{"compound": "H:Si(110) with one H per top Si atom vs a-HfO2 (6.7 OH nm⁻²)", "system": "initial uptake of MoO2Cl2 with no inhibitor, partial pressure of the precursor: 10 Pa", "method": "transition-state theory on optB88-vdW//r2SCAN+rVV10 (no better than guessing on published processes)", "remark": "r2SCAN+rVV10 missed its lab check on sticking probabilities; first steps on ideal surfaces, not a film's selectivity; one patch of a glass that a learned potential made; the limits are for a further step that takes 1 s or no time; this approach missed its lab check on selectivity", "lower limit of log10 of the uptake rate on H-terminated Si(110) over that on HfO2 (250 °C)": -12.5, "lower limit of log10 of the uptake rate on H-terminated Si(110) over that on HfO2 (400 °C)": -13.5, "lower limit of log10 of the uptake rate on H-terminated Si(110) over that on HfO2 (550 °C)": -12.0}